Computed values

* orthorhombic Mg1 Y2 in #63, (001) slab, thickness t = 5.4 Å: SG4 (remark: doubtful: it includes the strain energy of another functional's geometry) surface energy σ 0.99 J/m^2
* CaTiN2 in Pmmn, (100) surface, 3.6 Å film: PET-OMAD-S (machine-learned potential) surface energy σ 1.15 J/m^2